DFT (LDA) predicts that D022 ZrAl3 [I4/mmm] has a density of states within about 0.2 eV of the Fermi level of 0.342 states/eV per atom and a mean Fermi velocity of 5.893 10⁵ m/s.

DFT (r2SCAN) predicts that BaSrLi2Sb2 [P-3m1, No. 164] has a mean electron mass of 0.40 m_e.

DFT-PBEsol gives Zn3AsCl2Br [Pm] a hole mass (harmonic mean over directions) of 0.278 m_e.

DFT (r2SCAN) gives YAlO2S [P4mm] (-2.4% biaxial strain in the (001) plane) a volume of 14 Å³/atom.

RS-DDH predicts that RbLiCrO4 [P31c, No. 159] has a calculated smallest direct gap of 6.239 eV.

EAM (force field) gives TaMoFe4 [P-3m1, No. 164] (under biaxial strain of +1.2% in the (0001) plane) an energy relative to the unstrained cell of 4.130 meV/atom and a mean in-plane stress, positive in tension of 4.171 GPa.

PET-OMAD-S (machine-learned potential) gives LaMgGa4 [P6/mmm, No. 191] an energy of formation of -0.4 eV/atom.

hybrid DFT (HSE06) predicts that Li3PdGa2Al3 [P-62m, No. 189] has a volume of 15 Å³/atom.

SOGGA gives Ti2Nb3Ru5 [P4/mmm, No. 123] (at p = 5 GPa) a density of states within about 0.2 eV of the Fermi level of 0.875 states/eV per atom.

GLLB-SC predicts that Sr3Sb2O8 [R-3m, No. 166] (under biaxial strain of -2% in the (0001) plane) has a calculated band gap of 5.5 eV.

SevenNet-0+D3(BJ) (machine-learned potential) predicts that ZnSnN2 [R3m, No. 160] (starting from the R3m structure) has a volume of 14 Å³/atom.

DFT-PBEsol gives Sr2RuZnO6 [I4/m, No. 87] an energy of formation of -1.9 eV/atom.